Computed values

The (100) surface of Sc2O (space group I41/amd) (10.9 Å film) was studied in HSE12s, where its average DOS within approximately ±0.2 eV of the Fermi level equals 0.500 states/eV per atom.
Sn on the Bi site (Sn_Bi) in monoclinic Na2YBiTe4 (space group No. 10) (1 in 4) was studied in MS0 (remark: doubtful: it includes the strain energy of another functional's geometry), where its ΔE_sub equals 0.4 eV.
Within HSE, the (110) surface of MnP-type PdSi (7.3 Å film) is found to have a work function φ of 4.7 eV.
The (010) surface of MgZrNi2 (space group Amm2) (5.0 Å film) was studied in GGA-PBEsol, where its work function φ equals 4.0 eV.
Within r2SCAN+rVV10, the (110) surface of cubic K3CrH6 (space group No. 225) (11.9 Å film) (remark: doubtful: it includes the strain energy of another functional's geometry) is found to have a γ_surf of 0.5 J m-2.
Within r2SCAN+D3(BJ), Ba2LaRhO6 (space group Fm-3m) is found to have a net magnetic moment μ of 0.2 Bohr magnetons per atom.
In the lab, MgSiP2 (I-42d) shows a band gap of 2.03 eV (chalcopyrite, 298 K, pseudodirect, E perpendicular to c, photoconductivity). chalcopyrite MgSiP2 was studied in LDA, where its computed widest DOS gap near the Fermi level EF equals 1.320 eV and its computed HOMO-LUMO gap equals 1.320 eV.
Within r2SCAN+SOC, a neutral Y-on-Zn antisite defect (Y_Zn) in tetragonal YSc2Zn (space group No. 123) (32-atom cell) is found to have an average DOS within approximately ±0.4 eV of the Fermi level of 1.184 states/eV per atom.
The (001) surface of triclinic RbCdGeAs2 (space group No. 2) (12.2 Å film) was studied in GGA-PBEsol, where its γ_surf equals 0.6 J m-2.
Within PET-MAD-S 1.6 (machine-learned potential), the (110) surface of tetragonal ZrTi2C3 (space group No. 139) (8.9 Å film) is found to have a γ_surf of 1.8 J m-2.
The (100) surface of orthorhombic CaVO3 (space group Pnma) (10.6 Å film) was studied in r2SCAN+D3(BJ), where its work function φ equals 4.1 eV.
A 2D form of orthorhombic ordered In0.5Ga0.5Se (space group No. 51) (2 layers) was studied in HSE06+D3, where its cleavage energy equals 0.2 J m-2.
Within r2SCAN+D3(BJ)-ATM, neutral interstitial Na (Na_i) in trigonal Na2MoF6 (space group No. 162) (27-atom cell, from the pure elements) (remark: doubtful: it includes the strain energy of another functional's geometry) is found to have a ΔEf of -2.3 eV.
trigonal MgLa3Al2 (space group No. 164) was studied in HSE (remark: doubtful: it includes the strain energy of another functional's geometry), where its enthalpy of formation equals -0.4 eV atom⁻¹.
A neutral missing Na atom (v_Na) in monoclinic NaSrBO3 (space group No. 14) (48-atom cell, from the pure elements) was studied in MACE-MPA-0 (machine-learned potential), where its ΔEf equals 2.4 eV.
A sheet of Pt2S3Se (space group C2/m) (2 layers) was studied in LDA, where its average electron effective mass equals 0.41 m_e.
A neutral Ge-on-Co antisite (site 3 of 5) in FeCo14Ge (space group P4/mmm) (32-atom cell, from the pure elements) was studied in PET-OMat-S (machine-learned potential), where its ΔEf equals -0.4 eV.
Within r²SCAN, a (001) surface slab of NiAu (about 14 Å thick, with Cu for the outermost Au) (remark: doubtful) is found to have a work function φ of 4.3 eV.
Within PET-OMat-S (machine-learned potential), a neutral Ir-on-Ni antisite defect (Ir_Ni) (site 6 of 7) in orthorhombic IrNi14Ga (space group No. 38) (48-atom cell, from the pure elements) is found to have a ΔEf of 0.4 eV.
Within HSE, the (10-10) surface of NiPo (space group P63/mmc) (10.8 Å film) is found to have a work function φ of 4.4 eV.
Within HISS, the (010) surface of monoclinic InAuZrTe3 (space group No. 11) (4.1 Å film) is found to have a computed direct band gap of 1.970 eV.
Within GGA-PBEsol, B substituting for Si in Cs2SiF6 (space group Fm-3m) (1 in 4) is found to have a ΔE_sub of 7.7 eV.
cubic AgSnBi (space group No. 216) was studied in HSE (remark: doubtful: it includes the strain energy of another functional's geometry), where its enthalpy of formation equals 0.1 eV atom⁻¹.
A neutral missing Bi atom (v_Bi) in monoclinic Sc4BiAs2 (space group No. 11) (28-atom cell) was studied in r²SCAN, where its average DOS within approximately ±0.4 eV of the Fermi level equals 0.668 states/eV per atom.
Within GGA-PBEsol, a neutral Ca-on-Au antisite defect (Ca_Au) (3-fold site) in monoclinic Ca2Au3Sn2 (space group No. 12) (42-atom cell, from the pure elements) is found to have a ΔEf of 0.8 eV.
Within TASK, tetragonal SrHfO3 (space group No. 127) is found to have a median energy of optical transitions of 11.23 eV.
A neutral Ca interstitial in Sr4CaAl9 (space group R-3m) (28-atom cell) was studied in r²SCAN, where its average DOS within approximately ±0.4 eV of the Fermi level equals 0.409 states/eV per atom.
Li on the Fe site (Li_Fe) (next to 8 Fe) in D03-ordered Fe3Al (1 in 24) was studied in PBEsol+DMFT, where its largest local d moment surviving at long times in the paramagnet equals 2.311 μB and its max. d-shell μ_inst equals 2.605 μB.
Within LDA, the (100) surface of tetragonal YBiV2O8 (space group No. 119) (10.8 Å film) is found to have a valence band maximum below the vacuum level of 7.5 eV.
Within vdW-DF-C09, monoclinic ordered Sc0.25Ga0.5Al0.25N (space group No. 6) is found to have a computed widest DOS gap near the Fermi level EF of 2.830 eV and a computed HOMO-LUMO gap of 2.830 eV.
The (110) surface of tetragonal Sc3Zn2Ga (space group No. 123) (7.0 Å film) was studied in GGA-PBEsol, where its γ_surf equals 1.4 J m-2.
Within r²SCAN, tetragonal Nb5Mo (space group No. 123) is found to have an a-axis lattice constant of 3.259 Å, a c-axis lattice parameter of 9.909 Å, a ρ of 8.840 g/cc, an average nearest-neighbor distance of 2.814 Å and a shortest interatomic distance d_min of 2.792 Å.